Computed values

ZrNbTc (space group P4/nmm)
functional: r2SCAN
atomic volume: 18.0 Å3/atom

O6ScY3 (space group Ia-3)
functional: r2SCAN
atomic volume: 14.2 Å3/atom